YNiAuZn (space group R3m, rhombohedral) by r²SCAN => calculated density 9.295 g cm⁻³, average nearest-neighbor distance 2.614 Å, a-axis lattice constant 4.277 Å, lattice parameter c 13.87 Å, average Au-site bond length (10 nearest neighbors) 2.805 Å
calcium bromide (space group R-3m, rhombohedral) by r2SCAN+D3(BJ) => calculated density 3.419 g cm⁻³, average nearest-neighbor distance 2.900 Å, a-axis lattice constant 4.243 Å, lattice parameter c 18.68 Å, average Br-site bond length (3 nearest neighbors) 2.900 Å; vs measured: CaBr2 (Pnnm): density = 3.35 g/cm³ (298 K)
silver, +0.75% biaxial strain parallel to (110) by r²SCAN => calculated density 10.28 g cm⁻³, average nearest-neighbor distance 2.881 Å, minimum first-shell coordination distance d_min of Ag 2.881 Å, longest Ag bond length in the first coordination shell 2.924 Å, out-of-plane strain normal to (110) -0.751 %; vs measured: unstrained Ag (Fm-3m): density = 10490 kg/m³, or 10.49 g/cm³ (>99% pure)
Ti4TaIr3 (space group I4/mmm, tetragonal) by r²SCAN => calculated density 12.95 g cm⁻³, average nearest-neighbor distance 2.695 Å, a-axis lattice constant 4.414 Å, lattice parameter c 12.49 Å, average Ta-site bond length (8 nearest neighbors) 2.699 Å
Ti2WNi (space group P4/mmm, tetragonal) by r²SCAN => calculated density 9.560 g cm⁻³, average nearest-neighbor distance 2.665 Å, a-axis lattice constant 3.115 Å, lattice parameter c 6.056 Å, average W-site bond length (14 nearest neighbors) 2.859 Å
MgInCu (space group P4/nmm) by r²SCAN => calculated density 5.947 g cm⁻³, average nearest-neighbor distance 2.775 Å, a-axis lattice constant 3.118 Å, lattice parameter c 11.64 Å, average In-site bond length (14 nearest neighbors) 3.386 Å
TiCo3Ga4 (space group P4/mmm, tetragonal) by r²SCAN => calculated density 8.372 g cm⁻³, average nearest-neighbor distance 2.500 Å, a-axis lattice constant 2.816 Å, lattice parameter c 12.59 Å, average Ti-site bond length (14 nearest neighbors) 2.878 Å
AlGaSb2 (space group R3m, rhombohedral), superlattice with 2/2 periodicity by r²SCAN => calculated density 4.844 g cm⁻³, average nearest-neighbor distance 2.662 Å, a-axis lattice constant 4.354 Å, lattice parameter c 42.63 Å, average nearest-neighbor distance around Ga (CN = 4) 2.661 Å, average nearest-neighbor distance around Al (CN = 4) 2.670 Å
Pd2P4SO11 (space group P2, monoclinic) by r²SCAN => calculated density 3.449 g cm⁻³, average nearest-neighbor distance 1.604 Å, a-axis lattice constant 4.482 Å, lattice constant b 4.639 Å, lattice parameter c 12.62 Å, cell angle beta (conventional cell) 91.38 deg
Lu2Si2O7 (space group Fd-3m) by HSE06 => calculated density 7.997 g cm⁻³, average nearest-neighbor distance 1.879 Å, a-axis lattice constant 9.512 Å, average Lu-site bond length (2 nearest neighbors) 2.059 Å; vs measured: Lu2Si2O7 (thortveitite type, monoclinic, C2/m): density = 6.23 g/cm³
Nb3Mo (space group Fm-3m) by r²SCAN => calculated density 9.006 g cm⁻³, average nearest-neighbor distance 2.820 Å, a-axis lattice constant 6.513 Å, average Mo-site bond length (8 nearest neighbors) 2.820 Å
AgCuZnSiS4 (space group I-4, tetragonal) by HSE06 => calculated density 4.154 g cm⁻³, average nearest-neighbor distance 2.245 Å, a-axis lattice constant 5.307 Å, lattice parameter c 11.16 Å, average S-site bond length (4 nearest neighbors) 2.346 Å
Sc6Sn2N (space group Fm-3m, cubic) by r²SCAN => calculated density 4.791 g cm⁻³, average nearest-neighbor distance 2.413 Å, a-axis lattice constant 8.973 Å, average N-site bond length (6 nearest neighbors) 2.195 Å
Li3Ta2NbO9 (space group Cmmm, orthorhombic) by HSE06 => calculated density 5.684 g cm⁻³, average nearest-neighbor distance 2.014 Å, a-axis lattice constant 5.518 Å, lattice constant b 16.75 Å, lattice parameter c 3.917 Å, average Li-site bond length (12 nearest neighbors) 2.749 Å
Cd2Pb2SnS5 (space group R3m) by PBEsol => calculated density 6.689 g cm⁻³, average nearest-neighbor distance 2.795 Å, a-axis lattice constant 4.017 Å, lattice parameter c 48.94 Å, average Cd-site bond length (6 nearest neighbors) 2.733 Å
Sb4GaP4As (space group Imm2) by r²SCAN => calculated density 4.714 g cm⁻³, average nearest-neighbor distance 2.568 Å, a-axis lattice constant 3.846 Å, lattice constant b 3.866 Å, lattice parameter c 35.80 Å, average Sb-site bond length (4 nearest neighbors) 2.706 Å
CoNi3Ga4Ge4 (space group I-42m, tetragonal) by r²SCAN => calculated density 7.757 g cm⁻³, average nearest-neighbor distance 2.459 Å, a-axis lattice constant 5.625 Å, lattice parameter c 10.88 Å, average nearest-neighbor distance around Co (CN = 12) 2.584 Å, average nearest-neighbor distance around Ni (CN = 12) 2.593 Å
Mg2LaNbO6 (space group I4/m) by HSE06 => calculated density 4.560 g cm⁻³, average nearest-neighbor distance 2.070 Å, a-axis lattice constant 5.790 Å, lattice parameter c 8.177 Å, average Mg-site bond length (8 nearest neighbors) 2.649 Å
Ge4SSe3 (space group R-3m, rhombohedral) by PBEsol => calculated density 5.569 g cm⁻³, average nearest-neighbor distance 2.743 Å, a-axis lattice constant 3.894 Å, lattice parameter c 38.11 Å, average Ge-site bond length (6 nearest neighbors) 2.753 Å
ZrPtRuZn (space group F-43m, cubic) by r²SCAN => calculated density 11.94 g cm⁻³, average nearest-neighbor distance 2.735 Å, a-axis lattice constant 6.316 Å, average Ru-site bond length (8 nearest neighbors) 2.735 Å
CsLiH4N2 (space group Pm, monoclinic) by PBEsol => calculated density 2.684 g cm⁻³, average nearest-neighbor distance 1.393 Å, a-axis lattice constant 5.300 Å, lattice constant b 3.624 Å, lattice parameter c 5.818 Å, cell angle beta (conventional cell) 107.8 deg
Zr2S2SeTe (space group P3m1, trigonal) by r2SCAN+rVV10 => calculated density 4.912 g cm⁻³, average nearest-neighbor distance 2.642 Å, a-axis lattice constant 3.775 Å, lattice parameter c 12.41 Å, average Zr-site bond length (6 nearest neighbors) 2.683 Å
Heusler TiCo2Al (space group Fm-3m), +2.4% biaxial strain in the (001) plane by r²SCAN => calculated density 6.375 g cm⁻³, average nearest-neighbor distance 2.537 Å, minimum first-shell coordination distance d_min of Co 2.537 Å, longest Co bond length in the first coordination shell 2.537 Å, out-of-plane strain normal to (001) -1.819 %
Hf2Ru (space group P4/mmm, tetragonal) by r²SCAN => calculated density 13.65 g cm⁻³, average nearest-neighbor distance 2.849 Å, a-axis lattice constant 3.235 Å, lattice parameter c 10.65 Å, average Hf-site bond length (8 nearest neighbors) 2.953 Å
Ca2MgS3 (space group Immm) by PBEsol => calculated density 2.679 g cm⁻³, average nearest-neighbor distance 2.694 Å, a-axis lattice constant 3.868 Å, lattice constant b 5.538 Å, lattice parameter c 11.61 Å, average S-site bond length (6 nearest neighbors) 2.748 Å
HfZrMoCu (space group P4mm, tetragonal) by r²SCAN => calculated density 10.04 g cm⁻³, average nearest-neighbor distance 2.836 Å, a-axis lattice constant 3.350 Å, lattice parameter c 6.330 Å, average Cu-site bond length (14 nearest neighbors) 3.044 Å
Sr4ZnAu (space group P4/mmm, tetragonal) by r²SCAN => calculated density 4.444 g cm⁻³, average nearest-neighbor distance 3.334 Å, a-axis lattice constant 5.460 Å, lattice parameter c 7.681 Å, average Zn-site bond length (8 nearest neighbors) 3.344 Å
RbAgF5 (space group C2/m, monoclinic) by r²SCAN => calculated density 4.297 g cm⁻³, average nearest-neighbor distance 2.077 Å, lattice constant b 4.183 Å, cell angle beta (conventional cell) 113.4 deg
Ba2MgZnGe2 (space group P-4m2, tetragonal) by r²SCAN => calculated density 5.137 g cm⁻³, average nearest-neighbor distance 2.980 Å, average nearest-neighbor distance around Mg (CN = 4) 2.772 Å, average nearest-neighbor distance around Zn (CN = 4) 2.772 Å
Sr2ZnAsBi (space group P21/m) by r²SCAN => calculated density 5.415 g cm⁻³, average nearest-neighbor distance 2.703 Å, a-axis lattice constant 7.740 Å, lattice constant b 4.543 Å, lattice parameter c 9.555 Å, cell angle beta (conventional cell) 106.8 deg
Ir3Si2Al (space group P4/mmm, tetragonal) by r²SCAN => calculated density 13.73 g cm⁻³, average nearest-neighbor distance 2.554 Å, a-axis lattice constant 2.822 Å, lattice parameter c 10.02 Å, average Si-site bond length (8 nearest neighbors) 2.552 Å
ScAu4 (space group I4/m) by r²SCAN => calculated density 15.62 g cm⁻³, average nearest-neighbor distance 2.886 Å, a-axis lattice constant 6.611 Å, lattice parameter c 4.053 Å, average Sc-site bond length (12 nearest neighbors) 2.918 Å